First-principles data

LiBa3IrO6 (C2/c, No. 15) by r2SCAN -> formation energy -2.3 eV per atom
La4Os6O19 (I23, No. 197) by r2SCAN -> formation energy -2.1 eV per atom
ZrVCu2Ge4 (P4mm, No. 99) by r2SCAN -> formation energy -0.3 eV per atom
Ag2SeO4 (I-42m, No. 121) by r2SCAN -> formation energy -0.5 eV per atom; vs experiment: Ag2SeO4 (Fddd): formation enthalpy = -396.22 kJ/mol (298 K)